According to RPBE on r2SCAN geometries, solute Cr atoms in NiSi2 (space group #225) (chemical potentials bounded by the elemental phases or spontaneous vacancy formation, competing compounds not considered) (remark: the same calculation in r2SCAN missed its lab check) has an activation energy for Ni-vacancy-mediated diffusion at equilibrium under Ni-rich conditions, referenced to the most stable site of 6.03 eV and a Si-rich equilibrium activation enthalpy of diffusion via V_Ni, with its most stable site as the zero of energy of 4.21 eV.
At the PBEsol on r2SCAN geometries level, solute Sb atoms in AlNi (space group #221) (chemical potentials bounded by the elemental phases or spontaneous vacancy formation, competing compounds not considered) (remark: the same calculation in r2SCAN missed its lab check; may not be converged with the cell's size; this route is in doubt) shows an activation energy for Ni-vacancy-mediated diffusion at equilibrium under Ni-rich conditions, referenced to the most stable site of 6.36 eV and an Al-rich equilibrium activation enthalpy of diffusion via V_Ni, with its most stable site as the zero of energy of 3.00 eV.